DFT results

crystal  space group  functional  remark  result
NiTi8Sn7F48  Fm-3m  PBE0  the magnetic order is undecided  max. atomic moment 1.81 μB; magnetization 0.02 T
Ga<sub>2</sub>Ir<sub>2</sub>Gd  P4/nmm  DFT-r2SCAN  the magnetic order is undecided  max. atomic moment 7.08 μB; magnetization 0.00 T; magnitude of the spin polarisation P at the Fermi energy 0.00 %; energy advantage of parallel spin alignment over the best alternative arrangement -1 meV per magnetic atom
EuGaGe  P63/mmc  DFT-r2SCAN  -  max. atomic moment 6.80 μB; magnetization 0.00 T; magnitude of the spin polarisation P at the Fermi energy 0.00 %; energy advantage of parallel spin alignment over the best alternative arrangement -9 meV per magnetic atom
6H-perovskite Ir<sub>2</sub>NiBa<sub>3</sub>O<sub>9</sub>  -  DFT-r2SCAN  -  max. atomic moment 1.73 μB; magnetization 0.34 T; magnitude of the spin polarisation P at the Fermi energy 100 %; energy advantage of parallel spin alignment over the best alternative arrangement 20 meV per magnetic atom
RuInSr<sub>2</sub>O<sub>6</sub>  P2<sub>1</sub>/c  DFT-r2SCAN  -  max. atomic moment 1.59 μB; magnetization 0.00 T; energy advantage of parallel spin alignment over the best alternative arrangement -15 meV per magnetic atom
VMnO<sub>4</sub>  C2/c  DFT-r2SCAN  -  max. atomic moment 3.22 μB; magnetization 0.00 T; energy advantage of parallel spin alignment over the best alternative arrangement -8 meV per magnetic atom
gadolinium ruthenate  Fd-3m  DFT-r2SCAN  the magnetic order is undecided  max. atomic moment 6.83 μB; magnetization 0.00 T
Ni<sub>2</sub>ZnO<sub>4</sub>  I4<sub>1</sub>/a  r2SCAN+U  -  max. atomic moment 1.00 μB; magnetization 0.34 T; energy advantage of parallel spin alignment over the best alternative arrangement 8 meV per magnetic atom
Au<sub>3</sub>Cr  Pm-3m  DFT-r2SCAN  -  max. atomic moment 3.94 μB; magnetization 0.78 T; magnitude of the spin polarisation P at the Fermi energy 21 %; energy advantage of parallel spin alignment over the best alternative arrangement 61 meV per magnetic atom
Fe<sub>4</sub>NbTi  P-3m1  DFT-PBEsol  the magnetic order is undecided  max. atomic moment 1.00 μB; magnetization 0.00 T; magnitude of the spin polarisation P at the Fermi energy 0.00 %
FeNi<sub>8</sub>Pb<sub>7</sub>I<sub>8</sub>O<sub>48</sub>  P1  DFT-r2SCAN  the magnetic order is undecided  max. atomic moment 3.88 μB; magnetization 0.00 T; energy advantage of parallel spin alignment over the best alternative arrangement -24 meV per magnetic atom
HfMnSi  Pnma  DFT-r2SCAN  -  max. atomic moment 3.05 μB; magnetization 0.00 T; magnitude of the spin polarisation P at the Fermi energy 0.00 %; energy advantage of parallel spin alignment over the best alternative arrangement -64 meV per magnetic atom